Simulation summary

SrZn<sub>2</sub> in Imma
functional: r²SCAN
average Bader volume per Sr atom: 20.3 Å3
average Bader volume per Zn atom: 24.8 Å3

Ca<sub>8</sub>Pd<sub>2</sub>Sn in C2/m
functional: r²SCAN
average Bader volume per Ca atom: 19.2 Å3
average Bader volume per Pd atom: 60.2 Å3
average Bader volume per Sn atom: 68.5 Å3

As<sub>3</sub>PSe<sub>3</sub>Y<sub>8</sub> in R-3m
functional: r2SCAN+rVV10
average Bader volume per Y atom: 18.5 Å3
average Bader volume per As atom: 33.6 Å3
average Bader volume per P atom: 30.5 Å3
average Bader volume per Se atom: 32.5 Å3

CdNpO<sub>6</sub>Pb<sub>2</sub> in P2<sub>1</sub>/c
functional: r2SCAN+U
average Bader volume per Pb atom: 21.3 Å3
average Bader volume per Cd atom: 14.4 Å3
average Bader volume per Np atom: 13.8 Å3
average Bader volume per O atom: 13.7 Å3

Ba<sub>3</sub>IrPt in R-3m
functional: r2SCAN+rVV10
average Bader volume per Ba atom: 45.1 Å3
average Bader volume per Ir atom: 27.4 Å3
average Bader volume per Pt atom: 41.4 Å3

AsClNa₆O₅ in F4̄3m
functional: r²SCAN
average Bader volume per Na atom: 9.7 Å3
average Bader volume per As atom: 8.0 Å3
average Bader volume per O atom: 20.6 Å3
average Bader volume per Cl atom: 44.3 Å3

La<sub>2</sub>O<sub>14</sub>STe<sub>4</sub> in P-1
functional: r²SCAN
average Bader volume per La atom: 17.8 Å3
average Bader volume per Te atom: 19.3 Å3
average Bader volume per S atom: 3.5 Å3
average Bader volume per O atom: 15.2 Å3

AsCl<sub>6</sub>CsPb in P312
functional: r2SCAN+rVV10
average Bader volume per Cs atom: 39.3 Å3
average Bader volume per Pb atom: 24.7 Å3
average Bader volume per As atom: 14.1 Å3
average Bader volume per Cl atom: 34.0 Å3

MgO<sub>6</sub>Sr<sub>2</sub>Te in C2/m
functional: r²SCAN
average Bader volume per Sr atom: 15.8 Å3
average Bader volume per Mg atom: 4.5 Å3
average Bader volume per Te atom: 8.0 Å3
average Bader volume per O atom: 13.4 Å3

As<sub>3</sub>Sn<sub>2</sub>Zn in Cc
functional: r2SCAN+rVV10
average Bader volume per Zn atom: 16.7 Å3
average Bader volume per Sn atom: 26.3 Å3
average Bader volume per As atom: 30.6 Å3

NaAg2F3 in Pmmn
functional: r²SCAN
average Bader volume per Na atom: 7.7 Å3
average Bader volume per Ag atom: 17.2 Å3
average Bader volume per F atom: 13.3 Å3

AlPdY<sub>4</sub>Zn<sub>2</sub> in R-3m
functional: r²SCAN
average Bader volume per Y atom: 17.0 Å3
average Bader volume per Pd atom: 31.1 Å3
average Bader volume per Zn atom: 25.7 Å3
average Bader volume per Al atom: 29.6 Å3

CoNZr<sub>3</sub> in Cmcm
functional: r²SCAN
average Bader volume per Zr atom: 15.3 Å3
average Bader volume per Co atom: 22.5 Å3
average Bader volume per N atom: 12.6 Å3

C<sub>17</sub>H<sub>10</sub>AgF<sub>5</sub>N<sub>4</sub>O<sub>2</sub> in P-1
functional: r2SCAN+rVV10
average Bader volume per Ag atom: 20.9 Å3
average Bader volume per C atom: 9.0 Å3
average Bader volume per O atom: 16.8 Å3
average Bader volume per N atom: 12.7 Å3
average Bader volume per H atom: 5.7 Å3
average Bader volume per F atom: 15.2 Å3

Co<sub>2</sub>Cr<sub>3</sub>Ga<sub>2</sub> in R3m
functional: r²SCAN
average Bader volume per Cr atom: 11.7 Å3
average Bader volume per Co atom: 12.8 Å3
average Bader volume per Ga atom: 13.2 Å3

NTaTi in Pnma
functional: r²SCAN
average Bader volume per Ti atom: 9.4 Å3
average Bader volume per Ta atom: 18.1 Å3
average Bader volume per N atom: 10.8 Å3